Simulation summary

TiGe₂ [P6₂22, no. 180], (112̄0)-oriented surface, 10.6 Å thick; r²SCAN; density of states within about 0.2 eV of the Fermi level 0.567 states/eV per atom
BaAg₂Al [R3̄m, no. 166], (112̄0)-oriented surface, 11.4 Å thick; HSE; density of states within about 0.2 eV of the Fermi level 0.640 states/eV per atom
Ti₂InS [R3m, no. 160], (112̄0)-oriented surface, 10.0 Å thick; GGA-PBEsol; density of states within about 0.2 eV of the Fermi level 0.779 states/eV per atom
NiCu₂Zn₃ [P4/mmm, no. 123], (101)-oriented surface, 10.4 Å thick; r²SCAN; density of states within about 0.2 eV of the Fermi level 0.339 states/eV per atom
Y₅Zn [P4/mmm, no. 123], (101)-oriented surface, 10.2 Å thick; r²SCAN; density of states within about 0.2 eV of the Fermi level 1.434 states/eV per atom
LaPdAuGe₂, (100) slab, approximately 9 Å thick, indexed in the unit cell of the ordered structure; DFT-LDA; density of states within about 0.2 eV of the Fermi level 0.646 states/eV per atom
Sc₆RuGa₂ [P6̄2m, no. 189]; BEEF-vdW; density of states within about 0.2 eV of the Fermi level 1.179 states/eV per atom
ZrTi₃N₄ [I4/mmm, no. 139], (100)-oriented surface, 8.6 Å thick; DFT-LDA; density of states within about 0.2 eV of the Fermi level 0.494 states/eV per atom
HfGe [Fm-3m], (001) surface, 5.4 Å film; GGA-PBEsol; density of states within about 0.2 eV of the Fermi level 0.376 states/eV per atom
YTaGe [P4/nmm, no. 129], (100)-oriented surface, 6.0 Å thick; r²SCAN; density of states within about 0.2 eV of the Fermi level 1.124 states/eV per atom
Ba₅Ca [Amm2, no. 38], (110)-oriented surface, 9.1 Å thick; GGA-PBEsol; density of states within about 0.2 eV of the Fermi level 1.487 states/eV per atom
Ta3V3Rh2 [R32], (10-10) surface, 8.0 Å film; HSE; density of states within about 0.2 eV of the Fermi level 0.694 states/eV per atom